DFT results

| Compound | Symmetry | Case | Method | Remark | Result |
|---|---|---|---|---|---|
| a-InGaZnO4 at a low density of 4.75 g/cm³ | - | O atom (bonded to 1 In, 1 Ga and 1 Zn; 2.16 Å from the defect) at interstitial H (charge +1; as a hydroxyl; nearest metals Ga at 2.4 Å, Zn at 2.5 Å, Zn at 2.7 Å, Zn at 2.7 Å and Zn at 3.2 Å) | HSE06 on r²SCAN geometries | such values missed their lab check; a learned potential made the glass; the sign means little, as η is near 1 | ¹⁷O quadrupolar coupling constant C_Q 2.98 MHz |
| F on O's site in amorphous Ga-Zn oxide (Ga:Zn = 1:1) | - | at an O site originally bonded to Ga at 1.83 Å, Ga at 1.84 Å, Zn at 1.98 Å, Fermi level at the conduction band minimum, against ½F2 and ½O2 | HISS | a learned potential made the glass; not checked against measurements; one site in one model | E_f (q = +1) 1.03 eV; E_f (q = -1) 0.58 eV |
| PtSe2(1L)/Ga2S3(1L) stack (polar Ga2S3, α-In2Se3 prototype) | - | 1x1 on 1x1, misfit strain in the polar layer, its P away from PtSe2, 6-coordinate side at the interface | optB86b-vdW | not checked against measurements | energy per unit area required to separate the layers 22.65 meV/Å^2; interlayer spacing d (between the facing atomic planes) 2.800 Å; vacuum-to-vacuum electrostatic potential step (top minus bottom) -1.261 V |
| low quartz (O2Si) | - | phosphorus–boron complex (P(Si)–B(Si)), charge 0, C1 symmetry, local vibrational mode: the 5th highest of 6, in a phonon gap | r²SCAN | its lab check passed, but had no case like this | mode frequency (harmonic) 947 cm-1; harmonic wavenumber ν̃ after ¹¹B → ¹⁰B isotope substitution of the defect boron atom 956 cm-1 |
| AlCl3/Al(111), clean surface | - | associative (non-dissociative) adsorption at 0.91 nm⁻² | r²SCAN+rVV10 | - | surface deformation energy 0.10 eV; adsorbate distortion energy 1.43 eV; interaction energy between the deformed adsorbate and the deformed surface -2.75 eV; nonlocal correlation contribution to the adsorption energy (dispersion) -0.31 eV; change in zero-point energy upon adsorption 0.01 eV; maximum harmonic frequency of the adsorbate 531 cm-1 |
| F/a-Al2O3 at 7.2 F atoms nm⁻² | - | O atom (bonded to H and C, and to Al of the surface) of intact adsorbed MeOH, adsorbed at a surface density of 0.90 × 10¹⁴ per cm² | HSE06 ΔSCF on r²SCAN+rVV10 geometries | its lab check passed, but had no case like this; one small patch, and a learned potential made the glass; the surface is metastable, as it has a lower form | E_B(O 1s) (adsorbate-free surface E_vac = 0, calibrated to one experimental line) 541.46 eV; O 1s BE shift from the substrate signal 3.74 eV |
| free-standing wurtzite (P6_3mc) AlN(0001) slab with 7 cation layers | - | 2×2 in-plane supercell, A = 33 Å², 3 OH⁻ added to the positive termination and an equal number of H⁺ to the negative one | one-shot HSE06 on r²SCAN+rVV10 orbitals and geometries | not checked against measurements; sensitive to the arrangement of H; the k-mesh can miss a band edge | electron affinity (EA) based on the bulk conduction band edge, on the face with positive polarisation charge 0.97 eV; E_ea relative to the bulk conduction-band edge (negatively polarised face) -0.91 eV |
| polar orthorhombic (Pca21) ZrO2 with Sc on 6.25% of the cation sites and compensating vacancies on 1.56% of the O sites | - | (001) thin film under +3% biaxial strain, one quasirandom Zr30Sc2O63 supercell | DFT-LDA | not checked against measurements | calculated E_g (counting any defect levels) 3.36 eV |
| gas-phase DEA channel GaCl2(NH2) + e⁻ → GaCl2⁻ + NH2 | - | - | ωB97M-V//ωB97X-D3(BJ) | not checked against measurements | E_th (thermochemical, 0 K) 0.56 eV |
| gas-phase dissociative electron attachment e⁻ + TeCl(SMe) → Te(SMe) + Cl⁻ | - | - | B2GP-PLYP-D3(BJ)//ωB97X-D3(BJ) | not checked against measurements | E_th (thermochemical, 0 K) -0.97 eV |
| cubic Co | #225 | nitrogen interstitial defect (N(i)), FM, p_NH3 = p_H2 = 1 bar, compound phases excluded | PBEsol on rescaled RPBE geometries | the same calculation in RPBE missed its lab check on heats of solution; beyond the dilute limit, so only a formal value | log10 of the equilibrium concentration of dissolved N in atoms per host atom at 800 °C -1.5 |
| aqueous [In(OH)2(H2O)4]⁺ | - | octahedral, singlet | ωB97M-V/SMD//B3LYP-D4 with no outer waters | - | E_HOMO -10.793 eV; lowest unoccupied MO energy (orbital may be spatially diffuse) 0.095 eV; ΔE_solv (continuum model) -381.3 kJ/mol; μ (center-of-mass origin) 8.01 D |
| β-Si3N4 | P63/m | C on N's site next to C on Si's site, charge -3, C1 symmetry, local vibrational mode: the highest of 2 found about its light atoms, mainly a stretch of C-C | r²SCAN | further local modes may be missing | ¹²C→¹³C isotope shift of the harmonic frequency with both defect C atoms substituted -56.2 cm-1 |
| HN(CH3)2 on Mo/N-terminated β-Mo2N(001) | - | - | rev-vdW-DF2 | - | change in zero-point energy upon adsorption 0.07 eV; Bader charge on the adsorbate (net) 0.01 e; ΔΦ upon adsorption (1 adsorbate per 1.08 nm²) -0.74 eV; maximum harmonic vibrational wavenumber of the adsorbate 3283 cm-1 |
| 5-layer stack of WSe2 in AbA CaC AbA BcB CbC stacking | - | stacking written from the bottom layer up, anion sites capitalized | rev-vdW-DF2 with spin-orbit coupling | not checked against measurements | E_v(Γ) vs. top-surface vacuum level -5.071 eV; layer-resolved VBM weight (layer 1, numbered bottom to top) 1 %; layer-resolved VBM weight (layer 2, numbered bottom to top) 10 %; layer-resolved VBM weight (layer 3, numbered bottom to top) 32 %; layer-resolved VBM weight (layer 4, numbered bottom to top) 44 %; layer-resolved VBM weight (layer 5, numbered bottom to top) 13 % |
| Se-substitutional Te in freestanding ML 1T-HfSe2 | - | - | HSE | a lower bound, as the guest's own compounds aren't counted; not checked against measurements | neutral defect formation energy under Hf-rich conditions, with μ_Te referenced to solid Te -1.47 eV; neutral defect formation energy under Se-rich conditions, with μ_Te referenced to solid Te 0.85 eV |
| gaseous NCO⁺ | - | triplet, cation of: the neutral radical of the isocyanato ligand | ωB97X-D3(BJ) | - | zero point energy (ZPE) 0.249 eV |
| bare Pnma-NiSi(010) (shortest cell edge along b) | - | C atom (in C5H5Mg; bonded to H, 2 C and Mg; one of 5 alike) of reacted MgCp2 (split into C5H5Mg (on Ni) and C5H5 (on Ni and Si)), adsorbed at a surface density of 0.89 × 10¹⁴ per cm² | RPBE ΔSCF on r²SCAN+rVV10 geometries | its lab check passed, but had no case like this; the thin slab distorts; the surface is metastable, as it has a lower form; other products may be lower; a charge-transfer final state, so the main line may lie higher | C 1s core-level binding energy (CLBE, Fermi-level reference, aligned to one measured peak) 284.45 eV |
| dissociation of ZrCl(OH)⁻ into Zr(OH)⁻ and Cl in the gas phase | - | - | ωB97M-V//ωB97X-D3(BJ) | not checked against measurements | reaction energy for dissociation at 0 K 5.77 eV |
| amorphous Si:H at 10 at.% H concentration (cell composition H12Si108) | - | one H2 molecule, at one cell's bottleneck, in a ring of 12 Si atoms, centred 1.46 Å from the nearest atom of the undisturbed glass, closest contact H to H 1.70 Å, at the transition state | r²SCAN+rVV10 | a learned potential made the glass; for the intact gas, which may also react with the glass | highest harmonic frequency from the guest-only partial Hessian 4310 cm-1; guest harm. vib. freq. (2nd highest, glass fixed) 800 cm-1; ω_harm of the guest (3rd highest mode, fixed host) 610 cm-1; 4th highest guest harmonic frequency in the frozen-host approximation 390 cm-1; 5th highest guest harmonic frequency in the frozen-host approximation 200 cm-1 |
| intermediate 1 in the scission of the Nb-O bond of Nb2O5 (cluster model NbO(OH)2-ONbO(OH)2) by HCl in an aqueous medium | - | 3 further explicit waters, etchant at 1 mol/L, its parts already together, a path on which the metal first binds the new group; at this point: with the bond whole and a new group other than water on the metal | ωB97M-V/SMD//B3LYP-D4 | - | Nb-O Wiberg bond order (bond to the leaving group) 1.06; charge of the central Nb in Knizia's intrinsic atomic orbital scheme 1.69 e; intrinsic atomic orbital (IAO) charge of the departing oxygen -0.77 e; WBI(Nb–Cl, new bond) 0.62 |
| 2×1-reconstructed clean Si(001) surface at −3.0% biaxial in-plane strain | - | reaction Si2H6(g) → SiH3* + SiH3* (dissociative adsorption; the two halves go to facing atoms of two dimer rows) at whichever two nearby dimer atoms give the lowest path (bare Si and bare Si), 2.22 nm² slab cell | r²SCAN+rVV10 | a state with two lone dangling bonds may have a lower, spin-polarized form | bond length r(Si–Si) in the reaction product (shorter of two bonds created) 2.34 Å; d(Si–Si) in the product, longer of two new bonds 2.35 Å |
| single Ru adatom on Ru(0001) with 25% of the surface-layer atoms replaced by Ga | - | - | GGA-PBEsol | functionals disagree on its spin; the added element's arrangement is assumed | nearest-neighbour distance to Ru at the saddle point for the most facile hop 2.24 Å; transition-state height above the clean surface's topmost atom, for the lowest-barrier hop 1.49 Å; Bader charge in the transition state (TS) of the easiest hop -0.13 e; absolute value of the Hirshfeld-projected spin moment on the adatom, easiest-hop TS 0.00 μ_B |
| pristine monoclinic HfO2(-111) | - | one impact of a neutral 35 eV Ar atom, incident along the normal, aimed at a point 0.1 Å from the highest atom, which is O, on a line that passes 0.10 Å from O at the top and 1.82 Å from Hf 0.9 Å below the top, slab at 0 K, depths below the host's highest atom, negative above it | r²SCAN molecular dynamics | one trajectory, not a mean | kinetic energy of the target slab 289.2 fs into the simulation 12.09 eV |
| solid W(C2HF2N)(CO)5 (C2HF2N has SMILES [C-]#[N+]C(F)F) | - | molecular solid, space group: P-1, formula units per primitive cell: 2, packing: hypothetical, from the Cr analog | r²SCAN-D4//rev-vdW-DF2 | the same calculation in rev-vdW-DF2 missed its lab check on differences between like compounds | static sublimation energy without vibrational contributions 96.0 kJ/mol; sublimation enthalpy ΔH_sub at 298 K 90.3 kJ/mol; dispersion component (D4) of the static energy of sublimation 51.3 kJ/mol |
| the gas-phase dissociative ionization e⁻ + SiMeF → SiMe⁺ + F + 2 e⁻ | - | - | r²SCAN-D4//ωB97X-D3(BJ) | not checked against measurements | E_th (thermochemical, 0 K) 13.38 eV |
| GaN | - | fluorine interstitial defect (F(i)), charge 0, spin 1/2, about Cs symmetry, nucleus: F with 1 Ga at 1.87 Å and 1 N at 2.14 Å, part of the defect, 2.14 Å from the atom with the most spin | HSE | this charge is never the stable one; in a test radical the isotropic part was over 25% off the all-electron value | a_iso(¹⁹F) 330 MHz; anisotropic ¹⁹F hyperfine constant b (A∥ = a + 2b) 147 MHz |
| layer of adsorbed CH on silicon-terminated CoSi2 (111) | - | simulation cell of 1.12 nm² in the surface plane | RPBE//rev-vdW-DF2 | not checked against measurements; the surface itself rearranges | mean formation energy per adsorbate at 8.1 per nm², against CH4(g) and H2(g) 1.93 eV; mean formation energy per adsorbate at 9.9 per nm², against CH4(g) and H2(g) 1.96 eV; mean formation energy per adsorbate at 10.8 per nm², against CH4(g) and H2(g) 1.99 eV |
| one Mg atom on a free-standing octahedral (1T) HfS2 monolayer missing one S atom from the upper face and a nearest S atom from the lower face | - | - | r²SCAN+rVV10 | not checked against measurements | penetration barrier through the sheet from the landing site 2.08 eV |
| gas-phase reaction GaMe2(OSiH3) → GaMe(OSiH3) + Me | - | - | r²SCAN-D4//PBE0-D3(BJ) | not checked against measurements | bond dissociation enthalpy (BDE) at 298 K 288.4 kJ/mol |
| interstitial H near the Si3N4/Si(001) interface | - | Δz = 0.5 Å into Si from interface 1, 1 N bonded in the +1 state, 2 Si in the -1 state | HSE | one site in one model | total spin moment in charge state +1 0.00 μ_B; d(H–N), shortest bond of the H atom, q = +1 1.017 Å; IAO atomic charge of H for the defect in charge state +1 0.29 e |
| freestanding Hf0.5Zr0.5O2 membrane with (110) faces and 8 cation layers, derived from the monoclinic P21/c polymorph | - | interleaved Hf and Zr planes, each face modified by 1 replacement(s) of one O with 2 F per 38 Å² cell | r²SCAN+rVV10 | not checked against measurements | d_1,2 (cation layers numbered from the higher-E_vac surface) 1.407 Å; d_2,3 (cation layers numbered from the higher-E_vac surface) 2.174 Å; d_3,4 (cation layers numbered from the higher-E_vac surface) 1.487 Å; d_4,5 (cation layers numbered from the higher-E_vac surface) 2.135 Å; d_5,6 (cation layers numbered from the higher-E_vac surface) 1.487 Å; d_6,7 (cation layers numbered from the higher-E_vac surface) 2.170 Å |